Relaxed structures from a DFT study of an O vacancy near the interface of amorphous SiO2 on β-Ga2O3(-201)

They can include metastable forms and reference structures, such as a clean host or a free molecule. Learned potentials proposed many of the starting structures, and made any amorphous part.

A reaction's end (Ga60H2O155Si33), relaxed in r2SCAN:
250
Lattice="10.5862 0 0 0.3246 10.5813 0 0 0 27.0751" pbc="T T T"
Ga 4.117 6.844 0.307
Ga 8.02 0.595 0.366
Ga 10.293 2.889 0.618
Ga 1.802 4.749 0.66
O 9.813 1.109 0.806
O 3.555 5.155 0.825
O 5.844 7.176 0.885
O 8.07 9.392 0.86
O 9.001 6.523 1.017
O 1.457 3.022 1.105
O 2.079 0.324 1.212
O 10.787 8.885 1.231
Ga 6.398 8.843 1.311
O 6.964 1.642 1.398
O 6.332 4.482 1.443
O 3.055 7.998 1.391
O 4.142 2.376 1.465
O 5.147 10.109 1.508
O 9.101 3.855 1.559
O 0.875 5.965 1.64
Ga 4.595 4.085 2.199
Ga 9.069 8.463 2.24
Ga 0.193 0.081 2.254
Ga 5.341 1.204 2.331
Ga 7.472 3.236 2.293
Ga 6.619 6.109 2.314
Ga 2.5 2.093 2.394
Ga 1.487 7.532 2.428
Ga 3.555 9.593 2.436
Ga 9.731 5.452 2.502
O 7.243 7.989 2.932
O 9.552 10.069 3.208
O 0.813 1.526 3.311
O 10.129 7.274 3.335
O 1.723 9.31 3.328
O 3.496 0.736 3.44
O 5.812 2.884 3.431
O 3.02 3.663 3.41
O 7.996 5.334 3.444
O 5.118 5.673 3.388
O 6.391 0.087 3.615
O 8.553 2.282 3.644
O 0.166 4.382 3.719
O 4.599 8.533 3.681
O 2.354 6.519 3.775
Ga 8.062 0.598 4.145
Ga 10.248 2.689 4.195
Ga 1.879 4.806 4.237
Ga 4.076 6.872 4.26
Ga 6.282 9.015 4.262
Ga 5.582 3.157 5.222
Ga 9.976 7.286 5.2
Ga 1.502 9.43 5.226
Ga 3.353 0.958 5.273
Ga 7.785 5.267 5.292
O 8.687 8.498 5.647
O 5.022 1.498 5.81
O 1.038 7.755 5.845
O 3.181 9.86 5.843
O 7.266 3.6 5.87
O 9.488 5.649 5.891
O 10.567 0.01 6.026
O 7.821 0.763 6.022
O 6.609 6.474 6.036
O 2.214 2.149 6.086
O 10.079 2.816 6.066
O 4.434 4.304 6.082
O 1.684 4.919 6.101
O 3.86 7.054 6.101
O 6.012 9.25 6.083
Ga 6.031 0.456 6.973
Ga 9.258 9.917 7.016
Ga 0.644 1.536 7.082
Ga 8.287 2.461 7.053
Ga 2.888 3.679 7.109
Ga 10.508 4.545 7.111
Ga 5.079 5.837 7.101
Ga 2.089 6.677 7.083
Ga 7.325 8.017 7.07
Ga 4.242 8.827 7.087
O 9.466 1.244 8.086
O 6.73 1.869 8.145
O 3.278 5.433 8.116
O 5.455 7.598 8.076
O 2.717 8.208 8.128
O 4.842 10.423 8.065
O 1.091 3.314 8.157
O 8.943 3.932 8.183
O 0.563 6.06 8.168
O 10.447 8.9 8.227
O 1.679 0.506 8.345
O 8.281 6.786 8.296
O 3.895 2.645 8.401
O 6.077 4.739 8.359
H 7.275 9.859 8.746
Ga 1.514 9.391 8.839
Ga 7.774 5.14 8.903
Ga 9.951 7.264 8.854
Ga 3.357 0.969 8.978
Ga 5.582 3.071 8.983
H 6.719 10.207 9.174
Ga 9.303 1.347 9.907
Ga 3.085 5.559 9.95
Ga 5.246 7.721 9.902
Ga 0.922 3.432 10.014
O 9.2 10.213 10.349
O 6.987 8.001 10.407
O 4.769 6.031 10.477
O 0.367 1.789 10.598
O 2.583 3.924 10.626
O 9.789 7.332 10.734
O 4.242 8.976 10.733
O 1.338 9.446 10.7
O 3.151 1.18 10.814
O 7.627 5.162 10.813
O 2.005 6.807 10.781
Ga 7.503 9.713 10.779
O 5.559 3.249 10.869
O 10.331 4.591 10.931
O 5.974 0.407 11.151
O 8.288 2.258 11.309
Ga 7.936 6.963 11.634
Ga 10.246 9.164 11.614
Ga 0.478 6.192 11.696
Ga 2.724 8.409 11.704
Ga 5.662 4.97 11.773
Ga 1.457 0.719 11.884
Ga 3.488 2.847 12.015
Ga 8.77 4.097 11.957
Ga 4.628 10.529 12.107
Ga 6.349 1.966 12.192
O 8.435 8.829 12.336
O 10.356 0.156 12.662
O 6.338 6.461 12.684
O 2.9 10.026 12.718
O 4.656 1.679 12.933
O 1.875 2.325 12.926
O 4.158 4.467 12.85
O 0.592 7.874 12.86
Ga 9.107 1.407 12.951
O 1.381 5.178 13.027
O 8.946 5.986 12.975
O 3.607 7.325 13.014
O 6.946 3.638 13.227
O 5.671 9.408 13.336
O 9.652 3.117 13.37
O 7.483 0.768 13.505
Ga 3.052 5.722 13.608
Ga 5.332 7.642 13.715
Ga 0.812 3.555 13.75
Ga 7.449 9.549 13.752
Si 8.427 6.557 14.475
Si 0.551 7.876 14.494
O 7.443 7.858 14.569
Si 6.972 3.853 14.88
O 0.868 9.373 14.965
O 1.681 6.854 15.053
O 9.798 7.185 15.11
O 7.784 5.243 15.193
O 4.835 7.211 15.406
O 5.483 3.961 15.538
O 0.718 4.201 15.465
O 9.246 0.365 15.645
O 7.661 2.563 15.59
O 3.13 5.146 15.676
Si 1.5 5.497 15.97
Si 0.48 10.426 16.12
O 1.126 1.136 16.313
Si 8.097 1.25 16.414
O 3.211 2.772 16.434
Si 4.154 4.076 16.429
Si 4.843 8.017 16.764
O 3.9 9.363 16.839
O 6.838 0.328 16.873
O 6.371 8.465 17.148
Si 2.098 1.994 17.315
O 0.951 5.964 17.387
O 0.514 9.525 17.449
O 8.891 1.676 17.746
O 4.448 4.55 17.956
O 4.228 7.125 17.987
Si 6.742 9.78 18.002
O 2.999 1.039 18.231
O 8.107 4.13 18.165
O 1.273 2.947 18.339
Si 3.802 10.097 18.297
O 9.121 6.43 18.683
Si 4.851 5.893 18.811
O 6.455 6.103 18.774
Si 10.742 6.276 18.767
O 5.357 10.122 18.828
Si 8.431 2.717 18.874
Si 0.996 9.196 18.959
O 7.999 9.527 19.002
Si 7.886 5.454 19.078
O 2.588 9.412 19.151
O 0.728 7.656 19.332
O 7.044 2.212 19.554
Si 0.596 3.443 19.74
O 0.506 5.055 19.744
O 10.559 10.11 19.838
O 9.691 2.824 19.875
O 4.298 5.901 20.328
Si 9.006 9.804 20.256
O 7.877 4.968 20.619
Si 6.932 1.559 21.047
O 8.104 0.466 21.085
O 1.39 3.061 21.067
O 5.488 0.874 21.271
O 9.098 8.561 21.29
O 3.312 10.293 21.706
Si 4.388 5.595 21.938
Si 7.292 4.354 22.007
O 3.55 2.312 22.149
O 7.322 2.735 22.078
Si 4.133 0.824 22.154
O 5.727 4.719 22.157
Si 2.339 3.343 22.341
O 3.023 4.807 22.338
O 0.884 8.799 22.52
Si 9.821 8.669 22.749
Si 2.165 9.785 22.806
O 4.522 6.883 22.911
O 8.271 4.933 23.14
O 1.195 0.596 23.282
O 9.278 10.027 23.465
O 9.313 7.361 23.557
O 4.545 0.527 23.685
O 1.486 3.099 23.721
O 3.072 9.193 24.001
Si 8.274 6.225 24.116
O 6.734 6.634 24.253
Si 0.935 1.722 24.389
Si 5.226 7.187 24.377
O 5.541 8.771 24.622
Si 4.41 9.896 24.633
O 9.94 1.61 24.729
Si 9.012 0.247 24.872
O 7.695 0.72 25.645
O 8.745 5.779 25.575
O 4.279 6.694 25.572
O 1.687 1.414 25.803
O 9.959 9.688 25.861
O 4.097 10.465 26.115
O 0.257 7.216 26.265
O 1.831 9.358 26.309
Si 2.273 0.154 26.661
O 0.156 4.61 26.673
Si 9.821 6.022 26.735
Si 0.394 8.765 26.661

A reaction's end (Ga60H2O155Si33), relaxed in r2SCAN:
250
Lattice="10.5862 0 0 0.3246 10.5813 0 0 0 27.0751" pbc="T T T"
Ga 4.158 6.822 0.322
Ga 8.045 0.558 0.395
Ga 10.325 2.847 0.63
Ga 1.83 4.719 0.665
O 9.841 1.065 0.835
O 3.584 5.131 0.826
O 5.885 7.149 0.919
O 8.101 9.358 0.909
O 9.019 6.461 1.03
O 1.491 2.988 1.105
O 2.115 0.293 1.233
O 10.807 8.848 1.263
O 6.995 1.6 1.44
O 3.104 7.971 1.418
Ga 6.431 8.812 1.372
O 4.175 2.344 1.486
O 6.362 4.438 1.465
O 5.185 10.084 1.547
O 9.138 3.791 1.599
O 0.913 5.928 1.665
Ga 4.62 4.057 2.212
Ga 0.218 0.05 2.277
Ga 7.499 3.194 2.328
Ga 6.652 6.069 2.328
Ga 9.094 8.448 2.295
Ga 5.368 1.179 2.37
Ga 2.53 2.064 2.407
Ga 1.527 7.502 2.429
Ga 9.763 5.41 2.505
Ga 3.591 9.571 2.461
O 7.272 7.968 2.995
O 0.842 1.501 3.318
O 1.762 9.28 3.331
O 9.587 10.039 3.268
O 3.041 3.643 3.409
O 8.025 5.288 3.448
O 5.143 5.644 3.392
O 10.148 7.236 3.354
O 3.531 0.716 3.473
O 5.835 2.85 3.466
O 6.422 0.06 3.668
O 8.573 2.234 3.702
O 0.192 4.351 3.737
O 4.637 8.513 3.727
O 2.385 6.5 3.792
Ga 8.086 0.557 4.218
Ga 10.279 2.655 4.209
Ga 1.906 4.784 4.244
Ga 4.111 6.841 4.275
Ga 6.302 9.004 4.333
Ga 10.019 7.235 5.211
Ga 1.575 9.387 5.218
Ga 3.411 0.924 5.315
Ga 5.614 3.099 5.265
Ga 7.816 5.2 5.287
O 8.762 8.451 5.721
O 1.074 7.731 5.847
O 3.243 9.81 5.838
O 5.09 1.43 5.858
O 7.311 3.54 5.873
O 9.508 5.607 5.891
O 0.067 0.005 5.986
O 6.618 6.411 5.999
O 7.871 0.641 6.123
O 2.26 2.123 6.099
O 10.111 2.783 6.082
O 4.462 4.264 6.093
O 1.711 4.895 6.106
O 3.893 7.024 6.116
O 6.114 9.21 6.177
Ga 9.44 9.905 6.941
Ga 7.323 7.873 7.043
Ga 0.687 1.537 7.102
Ga 8.32 2.432 7.089
Ga 2.912 3.66 7.125
Ga 10.533 4.521 7.124
Ga 5.082 5.803 7.121
Ga 2.112 6.649 7.095
Ga 4.263 8.793 7.13
Ga 6.016 0.449 7.164
H 8.145 9.16 7.817
O 9.495 1.19 8.087
O 3.298 5.411 8.128
O 5.5 7.569 8.092
O 2.727 8.177 8.131
O 4.746 10.412 8.068
O 6.751 1.958 8.154
O 1.118 3.3 8.168
O 8.979 3.912 8.194
O 0.574 6.051 8.15
O 10.491 8.892 8.204
O 6.108 4.744 8.349
O 8.306 6.745 8.268
O 1.674 0.486 8.351
O 3.916 2.628 8.41
H 6.966 10.227 8.647
Ga 9.97 7.256 8.842
Ga 7.803 5.113 8.927
Ga 1.55 9.368 8.872
Ga 3.33 0.977 9.018
Ga 5.58 3.106 9.019
Ga 9.328 1.344 9.924
Ga 5.268 7.712 9.946
Ga 0.938 3.441 10.038
Ga 3.106 5.557 9.975
Ga 7.329 9.916 10.127
O 7 8.12 10.394
O 9.123 10.238 10.367
O 4.799 6.012 10.469
O 0.39 1.79 10.589
O 2.609 3.915 10.631
O 9.809 7.328 10.694
O 4.198 8.963 10.703
O 1.309 9.441 10.703
O 3.129 1.188 10.833
O 7.647 5.208 10.797
O 2.013 6.804 10.766
O 5.575 3.271 10.879
O 10.347 4.603 10.925
O 5.936 0.43 11.081
O 8.302 2.299 11.279
Ga 7.963 7.063 11.614
Ga 10.197 9.185 11.6
Ga 0.487 6.204 11.701
Ga 2.701 8.402 11.74
Ga 5.69 4.974 11.803
Ga 1.459 0.725 11.911
Ga 8.771 4.146 11.969
Ga 3.495 2.855 12.053
Ga 4.635 10.517 12.077
Ga 6.36 1.941 12.161
O 8.606 8.694 12.462
O 10.35 0.178 12.639
O 6.352 6.504 12.632
O 2.905 10.029 12.717
O 0.666 7.874 12.836
Ga 9.1 1.429 12.922
O 4.67 1.672 12.919
O 1.875 2.336 12.944
O 4.167 4.479 12.862
O 1.397 5.181 13.027
O 8.947 5.966 12.952
O 3.635 7.325 13.017
O 6.933 3.663 13.209
O 5.666 9.414 13.291
O 7.474 0.781 13.44
O 9.65 3.131 13.362
Ga 3.062 5.738 13.627
Ga 7.461 9.543 13.587
Ga 5.371 7.653 13.741
Ga 0.804 3.57 13.756
Si 8.396 6.578 14.433
Si 0.539 7.893 14.467
O 7.374 7.855 14.544
Si 6.96 3.866 14.865
O 0.854 9.39 14.945
O 1.654 6.87 15.064
O 9.766 7.223 15.058
O 7.771 5.257 15.17
O 4.81 7.216 15.416
O 5.471 3.974 15.531
O 0.701 4.213 15.469
O 9.231 0.377 15.637
O 7.64 2.563 15.567
O 3.114 5.158 15.675
Si 1.481 5.51 15.97
Si 0.464 10.435 16.108
O 1.112 1.145 16.315
Si 8.08 1.257 16.404
O 3.195 2.787 16.435
Si 4.143 4.088 16.425
Si 4.831 8.024 16.772
O 3.889 9.372 16.843
O 6.825 0.346 16.892
O 6.358 8.472 17.16
Si 2.085 2.003 17.315
O 0.936 5.964 17.392
O 0.502 9.528 17.436
O 8.88 1.695 17.731
O 4.44 4.562 17.952
O 4.215 7.137 18.002
Si 6.73 9.79 18.009
O 2.991 1.051 18.229
O 8.071 4.131 18.169
Si 3.791 10.109 18.298
O 1.265 2.952 18.35
O 9.109 6.427 18.69
Si 4.838 5.9 18.816
O 6.441 6.115 18.792
Si 10.73 6.28 18.77
O 5.344 10.133 18.836
Si 8.414 2.719 18.87
Si 0.984 9.202 18.947
O 7.982 9.533 19.018
Si 7.87 5.457 19.083
O 2.574 9.426 19.15
O 0.716 7.663 19.328
O 7.039 2.195 19.564
Si 0.58 3.45 19.746
O 0.498 5.062 19.753
O 10.548 10.112 19.831
O 9.674 2.833 19.871
O 4.286 5.889 20.337
Si 9.001 9.801 20.261
O 7.869 4.968 20.624
O 8.114 0.46 21.107
Si 6.938 1.547 21.059
O 1.355 3.069 21.088
O 5.502 0.849 21.303
O 9.101 8.558 21.299
O 3.326 10.264 21.717
Si 4.384 5.58 21.942
Si 7.291 4.345 22.009
O 3.537 2.295 22.106
O 7.323 2.728 22.086
Si 4.13 0.813 22.159
O 5.726 4.708 22.166
Si 2.334 3.328 22.342
O 3.024 4.789 22.353
O 0.894 8.777 22.521
Si 9.832 8.655 22.752
Si 2.172 9.763 22.811
O 4.524 6.865 22.92
O 8.274 4.92 23.141
O 1.194 0.574 23.28
O 9.299 10.007 23.49
O 9.33 7.344 23.561
O 4.504 0.551 23.711
O 1.511 3.068 23.741
O 3.067 9.181 24.021
Si 8.289 6.21 24.115
O 6.753 6.63 24.262
Si 0.959 1.689 24.403
Si 5.246 7.188 24.37
O 5.559 8.778 24.571
Si 4.413 9.886 24.635
O 9.969 1.579 24.772
Si 9.035 0.218 24.899
O 8.764 5.754 25.572
O 4.316 6.713 25.589
O 7.719 0.691 25.678
O 1.723 1.366 25.809
O 9.972 9.651 25.89
O 4.125 10.407 26.141
O 0.274 7.18 26.293
O 1.847 9.318 26.346
Si 2.302 0.112 26.681
O 0.17 4.575 26.692
Si 9.831 5.983 26.739
Si 0.407 8.73 26.688

A reaction's end (Ga60H2O155Si33), relaxed in r2SCAN:
250
Lattice="10.5862 0 0 0.3246 10.5813 0 0 0 27.0751" pbc="T T T"
Ga 4.156 6.823 0.32
Ga 8.043 0.561 0.394
Ga 10.324 2.849 0.628
Ga 1.829 4.722 0.663
O 9.839 1.068 0.832
O 3.583 5.133 0.825
O 5.883 7.152 0.916
O 8.1 9.361 0.908
O 9.017 6.464 1.028
O 1.489 2.991 1.104
O 2.113 0.297 1.23
O 10.805 8.851 1.26
O 6.993 1.603 1.438
O 3.102 7.974 1.415
Ga 6.429 8.815 1.37
O 4.174 2.347 1.484
O 6.361 4.44 1.463
O 5.183 10.087 1.544
O 9.136 3.794 1.595
O 0.911 5.931 1.662
Ga 4.618 4.06 2.211
Ga 0.216 0.053 2.275
Ga 7.498 3.198 2.326
Ga 6.65 6.072 2.326
Ga 9.092 8.45 2.293
Ga 5.366 1.182 2.368
Ga 2.528 2.067 2.405
Ga 1.525 7.504 2.427
Ga 9.761 5.413 2.503
Ga 3.589 9.574 2.458
O 7.27 7.97 2.992
O 0.841 1.503 3.316
O 1.761 9.282 3.329
O 9.585 10.042 3.265
O 3.04 3.646 3.408
O 8.024 5.29 3.446
O 5.141 5.647 3.39
O 10.147 7.238 3.351
O 3.53 0.719 3.471
O 5.833 2.852 3.464
O 6.421 0.062 3.666
O 8.572 2.237 3.699
O 0.19 4.354 3.734
O 4.636 8.516 3.723
O 2.384 6.502 3.789
Ga 8.084 0.56 4.216
Ga 10.277 2.658 4.207
Ga 1.905 4.786 4.242
Ga 4.11 6.844 4.273
Ga 6.3 9.007 4.331
Ga 10.018 7.237 5.209
Ga 1.574 9.389 5.216
Ga 3.409 0.926 5.313
Ga 5.612 3.101 5.263
Ga 7.815 5.202 5.285
O 8.761 8.453 5.717
O 1.073 7.733 5.844
O 3.242 9.812 5.835
O 5.089 1.432 5.855
O 7.31 3.541 5.871
O 9.507 5.609 5.889
O 0.065 0.007 5.983
O 6.617 6.413 5.996
O 7.87 0.644 6.12
O 2.258 2.125 6.097
O 10.109 2.785 6.079
O 4.461 4.266 6.091
O 1.709 4.897 6.103
O 3.892 7.026 6.114
O 6.112 9.212 6.175
Ga 9.438 9.907 6.938
Ga 7.322 7.875 7.04
Ga 0.685 1.539 7.1
Ga 8.318 2.434 7.087
Ga 2.91 3.662 7.123
Ga 10.532 4.523 7.122
Ga 5.081 5.805 7.119
Ga 2.111 6.651 7.093
Ga 4.262 8.795 7.128
Ga 6.013 0.452 7.163
H 8.144 9.162 7.813
O 9.493 1.192 8.085
O 3.296 5.412 8.125
O 0.573 6.052 8.148
O 5.498 7.57 8.09
O 2.725 8.179 8.129
O 4.744 10.413 8.067
O 6.749 1.96 8.153
O 1.116 3.301 8.165
O 8.977 3.914 8.192
O 10.49 8.893 8.201
O 1.672 0.488 8.348
O 6.106 4.745 8.346
O 8.305 6.747 8.266
O 3.915 2.63 8.408
H 6.965 10.225 8.643
Ga 9.968 7.258 8.84
Ga 7.801 5.115 8.925
Ga 1.548 9.37 8.87
Ga 3.328 0.979 9.016
Ga 5.578 3.108 9.018
Ga 9.325 1.345 9.921
Ga 5.264 7.713 9.943
Ga 0.936 3.442 10.035
Ga 3.103 5.559 9.972
Ga 7.325 9.918 10.124
O 6.997 8.122 10.393
O 9.119 10.239 10.365
O 4.796 6.014 10.466
O 0.387 1.792 10.587
O 2.606 3.917 10.628
O 9.806 7.33 10.692
O 4.195 8.964 10.701
O 1.306 9.443 10.7
O 3.126 1.189 10.831
O 7.644 5.21 10.795
O 2.01 6.806 10.763
O 5.573 3.273 10.877
O 10.344 4.604 10.922
O 5.932 0.432 11.078
O 8.299 2.3 11.276
Ga 7.96 7.064 11.612
Ga 10.193 9.187 11.597
Ga 0.484 6.206 11.698
Ga 2.697 8.403 11.738
Ga 5.686 4.976 11.801
Ga 1.455 0.727 11.909
Ga 8.768 4.148 11.967
Ga 3.491 2.856 12.05
Ga 4.632 10.519 12.075
Ga 6.356 1.943 12.159
O 8.604 8.695 12.46
O 10.346 0.18 12.636
O 6.348 6.506 12.63
O 2.901 10.03 12.715
O 0.663 7.875 12.833
Ga 9.097 1.431 12.919
O 4.666 1.673 12.918
O 1.872 2.337 12.942
O 4.164 4.481 12.86
O 8.943 5.967 12.95
O 1.393 5.183 13.025
O 3.632 7.327 13.015
O 6.93 3.664 13.207
O 5.662 9.415 13.289
O 7.471 0.783 13.437
O 9.647 3.132 13.359
Ga 3.058 5.739 13.625
Ga 7.457 9.544 13.584
Ga 5.368 7.654 13.739
Ga 0.801 3.572 13.754
Si 8.393 6.58 14.431
Si 0.536 7.894 14.465
O 7.37 7.857 14.542
Si 6.957 3.868 14.863
O 0.85 9.391 14.943
O 1.651 6.871 15.062
O 9.762 7.223 15.056
O 7.767 5.258 15.168
O 4.805 7.218 15.414
O 5.468 3.975 15.529
O 0.698 4.214 15.467
O 9.226 0.377 15.635
O 7.636 2.565 15.565
O 3.11 5.159 15.673
Si 1.477 5.511 15.967
Si 0.459 10.436 16.105
O 1.107 1.146 16.312
Si 8.076 1.258 16.402
O 3.191 2.788 16.432
Si 4.139 4.089 16.422
Si 4.826 8.026 16.77
O 3.883 9.373 16.841
O 6.821 0.348 16.891
O 6.352 8.474 17.157
Si 2.08 2.005 17.311
O 0.932 5.965 17.39
O 0.497 9.53 17.435
O 8.878 1.697 17.728
O 4.436 4.562 17.95
O 4.21 7.138 18
Si 6.725 9.792 18.007
O 2.985 1.053 18.227
O 8.071 4.133 18.167
O 1.261 2.954 18.346
Si 3.786 10.11 18.296
O 9.105 6.43 18.688
Si 4.835 5.901 18.813
O 6.438 6.115 18.787
Si 10.726 6.282 18.768
O 5.338 10.135 18.834
Si 8.412 2.721 18.867
Si 0.979 9.204 18.945
O 7.976 9.533 19.016
Si 7.867 5.46 19.08
O 2.568 9.428 19.149
O 0.712 7.664 19.326
O 7.037 2.198 19.56
Si 0.578 3.452 19.743
O 0.494 5.064 19.751
O 10.542 10.114 19.83
O 9.672 2.834 19.869
O 4.284 5.891 20.335
Si 8.995 9.803 20.259
O 7.864 4.971 20.621
O 8.107 0.46 21.105
Si 6.933 1.55 21.055
O 1.356 3.07 21.084
O 5.495 0.857 21.296
O 9.096 8.559 21.297
O 3.32 10.27 21.715
Si 4.381 5.582 21.941
Si 7.287 4.348 22.006
O 3.534 2.299 22.113
O 7.319 2.73 22.083
Si 4.127 0.817 22.157
O 5.722 4.709 22.165
Si 2.329 3.332 22.341
O 3.019 4.793 22.351
O 0.89 8.781 22.52
Si 9.828 8.658 22.75
Si 2.168 9.768 22.809
O 4.522 6.868 22.919
O 8.271 4.923 23.138
O 1.19 0.578 23.28
O 9.294 10.011 23.487
O 9.326 7.347 23.56
O 4.508 0.549 23.705
O 1.503 3.074 23.737
O 3.065 9.185 24.017
Si 8.286 6.212 24.114
O 6.75 6.631 24.262
Si 0.954 1.694 24.401
Si 5.243 7.188 24.37
O 5.555 8.777 24.575
Si 4.412 9.887 24.632
O 9.964 1.582 24.77
Si 9.03 0.221 24.897
O 8.763 5.755 25.57
O 4.312 6.711 25.587
O 7.715 0.692 25.677
O 1.719 1.372 25.808
O 9.969 9.653 25.886
O 4.122 10.414 26.137
O 0.273 7.183 26.291
O 1.844 9.323 26.342
Si 2.298 0.118 26.678
O 0.169 4.578 26.689
Si 9.83 5.986 26.737
Si 0.405 8.734 26.685
